Computed values

compound  symmetry  system  functional  remark  result
Mg2PdO3  Immm  +2.25% shear strain between [100] and [010]  mBEEF  -  electronic density of states near the Fermi level (within about 0.2 eV) 0.577 states/eV per atom
tetragonal HfNbCoSi₂ (hafnium niobium cobalt silicide)  I4̄m2  -  LDA  -  electronic density of states near the Fermi level (within about 0.2 eV) 1.045 states/eV per atom
tetragonal W₂B (tungsten boride)  I4/mcm  under +5.4% shear between [001] and [100]  rev-vdW-DF2  -  electronic density of states near the Fermi level (within about 0.2 eV) 0.543 states/eV per atom
tetragonal YCo₂Ge₂ (yttrium cobalt germanide)  I4/mmm  -  vdW-DF-cx  -  electronic density of states near the Fermi level (within about 0.2 eV) 0.660 states/eV per atom
rhombohedral La₂MnAlO₆ (lanthanum manganese aluminum oxide)  R3̄  -  LDA  -  electronic density of states near the Fermi level (within about 0.2 eV) 0.301 states/eV per atom; degree of spin polarisation around EF 100 %; maximum local spin moment 3.744 Bohr magnetons
tetragonal Cr-Co compound CrCo₈  I4/mmm  uniaxial strain ε = +2.4% along [100]  HLE17  -  electronic density of states near the Fermi level (within about 0.2 eV) 0.729 states/eV per atom; degree of spin polarisation around EF -35.32 %; maximum local spin moment 3.271 Bohr magnetons
orthorhombic Ti-In compound Ti₃In  Cmcm  -  r²SCAN  doubtful: the average over energy may be far from the value at the Fermi level itself, and can even change the other way  electronic density of states near the Fermi level (within about 0.2 eV) 0.865 states/eV per atom
TaFeGa5  P4/mmm  -2.25% biaxial strain in the (001) plane  PBEsol  doubtful: the k-mesh, or the interpolation on it, may be too coarse  electronic density of states near the Fermi level (within about 0.2 eV) 0.446 states/eV per atom
trigonal W-Ru-Ni compound W₂Ru₇Ni  P3m1  -  HSE06  -  electronic density of states near the Fermi level (within about 0.2 eV) 0.666 states/eV per atom
cubic Hf-Zr-Os-Co compound HfZrOsCo  F4̄3m  -  r2SCAN+rVV10  -  electronic density of states near the Fermi level (within about 0.2 eV) 0.368 states/eV per atom; avg. Fermi velocity vF 4.762 10⁵ m/s; degree of spin polarisation around EF 55.34 %; maximum local spin moment 1.493 Bohr magnetons
monoclinic ZrTi₂PtSi₄ (zirconium titanium platinum silicide)  Pm  under biaxial strain of -0.8% in the (001) plane  optPBE-vdW  -  electronic density of states near the Fermi level (within about 0.2 eV) 0.509 states/eV per atom
orthorhombic Ti₂Mo₂CN  Imm2  under biaxial strain of -3% in the (100) plane  r²SCAN  -  electronic density of states near the Fermi level (within about 0.2 eV) 0.803 states/eV per atom; energy difference ΔE with respect to the unstrained lattice 20.19 meV atom⁻¹; average in-plane stress (tensile positive) -8.172 GPa
rhombohedral Ru-Cu-Al compound RuCu₅Al  R3m  -  PBEsol  -  electronic density of states near the Fermi level (within about 0.2 eV) 0.603 states/eV per atom
trigonal CdSnS (cadmium tin sulfide)  P3m1  under biaxial strain of +1.2% in the (0001) plane  PBEsol  -  electronic density of states near the Fermi level (within about 0.2 eV) 0.329 states/eV per atom; avg. Fermi velocity vF 7.494 10⁵ m/s; energy difference ΔE with respect to the unstrained lattice 0.967 meV atom⁻¹; average in-plane stress (tensile positive) 0.649 GPa
monoclinic Au-Al compound AuAl  P2₁/m  -  r2SCAN+SOC  -  electronic density of states near the Fermi level (within about 0.2 eV) 0.216 states/eV per atom
rhombohedral Cd₄SnO₅ (cadmium tin oxide)  R3m  P = 8 GPa  r²SCAN  -  electronic density of states near the Fermi level (within about 0.2 eV) 0.098 states/eV per atom
monoclinic Sr-Cu-Ag-Zn compound Sr₄CuAg₃Zn₂  Cm  under biaxial strain of +2% in the (001) plane  r2SCAN+D3(BJ)  -  electronic density of states near the Fermi level (within about 0.2 eV) 0.482 states/eV per atom
rock-salt ScSe  Fm-3m  -  TASK  -  electronic density of states near the Fermi level (within about 0.2 eV) 0.590 states/eV per atom; avg. Fermi velocity vF 6.850 10⁵ m/s
tetragonal Sr₂Rh₄NiSb₃ (strontium rhodium nickel antimonide)  P4̄m2  -  mBEEF  -  electronic density of states near the Fermi level (within about 0.2 eV) 0.639 states/eV per atom; degree of spin polarisation around EF -8.09 %; maximum local spin moment 0.768 Bohr magnetons
cubic Cr₃Ge (chromium germanide)  Fm3̄m  under biaxial strain of -1% in the (111) plane  HSE06  -  electronic density of states near the Fermi level (within about 0.2 eV) 0.380 states/eV per atom; degree of spin polarisation around EF -99.53 %; maximum local spin moment 3.097 Bohr magnetons
hexagonal Mg-Zn-Al compound Mg₂ZnAl  P6₃/mmc  -  TPSS  -  electronic density of states near the Fermi level (within about 0.2 eV) 0.327 states/eV per atom
rhombohedral LaLuP₂ (lanthanum lutetium phosphide)  R3̄m  -  LDA  -  electronic density of states near the Fermi level (within about 0.2 eV) 0.125 states/eV per atom
Sc2Sb  P4/nmm  -  r²SCAN  -  electronic density of states near the Fermi level (within about 0.2 eV) 0.851 states/eV per atom
monoclinic Ca₃Ga₄Si₂ (calcium gallium silicide)  C2/m  -  optB86b-vdW  -  electronic density of states near the Fermi level (within about 0.2 eV) 0.295 states/eV per atom